First-principles data

| compound | space group | case | method | remark | result |
|---|---|---|---|---|---|
| La₂W₂O₉ | #2 | Na_La (site 1 of 2), sublattice concentration 1/4 | DSH | - | calculated gap between filled and empty levels 3.983 eV; net spin moment of the cell 0.000 μB; largest spin moment on one atom 0.856 μB |
| Cd₃HgZn₂S₆ | #156 | - | DD-r2SCANH | - | calculated widest gap near the Fermi level 2.243 eV; calculated gap between filled and empty levels 2.243 eV |
| AgAl5 | P4/mmm | Sn substituting for Al (site 1 of 3), 1 in 20 | DFT (r2SCAN) | - | lattice constant a 2.901 Å; lattice constant c 11.82 Å; mean distance from the doped site to its 12 nearest neighbours 2.923 Å; change in volume per atom 2.517 % |
| IrAgCu₆ | #123 | - | MS-PBEl | - | density of states within about 0.4 eV of the Fermi level 0.621 states/eV per atom |
| ordered Si₀.₅Ge₀.₅ (010) | #69 | slab thickness 14.3 Å, H-passivated | hybrid DFT (HSE06) | - | ionization energy 4.6 eV |
| CoTeMoO6 | P21212 | sheet, 1 layer | rVV10 | not the ground state | cleavage energy 0.6 J/m2 |
| MnPdO4 | C2/m | neutral O vacancy (next to 2 Mn and 1 Pd), 36-atom cell | r2SCAN+rVV10 | not the ground state | net spin moment of the cell 18 μB; largest spin moment on one atom 2.791 μB |
| Ta₃Ru₄Cu | #47 | Bᵢ×, simulation box of 32 atoms | DFT (PBEsol) | - | density of states within about 0.4 eV of the Fermi level 0.533 states/eV per atom |
| Pd2GeO6 | - | neutral O vacancy (next to 3 Pd) in a sheet, 27-atom cell, from the pure elements | hybrid DFT (HSE06) | - | formation energy 1.6 eV |
| HfTi₂V₂N₅ (110) | #139 | 8.5-Å-thick slab | WC | - | density of states within about 0.2 eV of the Fermi level 0.562 states/eV per atom |
| Sr3Zr2RuO9 | P4/mmm | - | PBEsol+DMFT | - | largest lasting moment of a d shell in the paramagnet 1.493 μB; largest instantaneous moment of a d shell 1.960 μB |
| Ru₃Co₄Rh | #25 | - | BEEF-vdW | - | net magnetic moment 0.7 μB/atom |